Simulation summary

Compound	Symmetry	Case	Theory	Surface energy γ [J m-2]
β-Ca3Al2N4(101) surface	-	top layer Al, then N	r2SCAN	1.2
Mn3 Si5 Tm2(101) surface	P4/mnc, #128	top layer Tm2Si2, then 2 Si	r2SCAN	1.4